Calculated properties

ωB97M-V//ωB97X-D3(BJ) run on the gas-phase dissociation ZrO(OH)2⁻ → Zr(OH)2 + O⁻ (remark: not checked against measurements; a ground state's spin is unsure) finished: ΔE_diss(0 K) = 7.05 eV
rev-vdW-DF2 run on Mo(110) with adsorbed H₂S and no other surface species or termination layer, coverage 0.89 per nm², reacted: split into S (on Mo) and 2 × H (on Mo), 2 S-H bonds opened (remark: the same calculation in r2SCAN+rVV10 missed its lab check; other products may be lower) finished: E_ads for reactive adsorption from the gas phase (negative if exothermic) = -4.49 eV
B2GP-PLYP-D3(BJ)//ωB97X-D3(BJ) run on gas-phase dissociative electron attachment e⁻ + Si(NH2)(OMe) → Si(OMe)⁻ + NH2 (remark: not checked against measurements) finished: 0 K thermochemical threshold energy = 4.01 eV
CCSD(T)//ωB97X-D3(BJ) run on gas-phase ion-pair formation e⁻ + MoCl3(OMe) → MoCl2(OMe)⁺ + Cl⁻ + e⁻ (remark: not checked against measurements) finished: 0 K thermochemical threshold energy = 7.77 eV